First-principles data

With rSCAN, we obtain for NaAlSiTe$_4$ [I$\bar{4}$, tetragonal] an electron effective mass of 1.77 m_e.